Task: estimate the DFT (LDA) result for a neutral S vacancy (site 1 of 2) in AgS₂ [P2/c, monoclinic] (24-site supercell).
Answer: computed maximum gap around the Fermi energy 0.717 eV and computed energy separation between the highest filled and lowest empty states 0.115 eV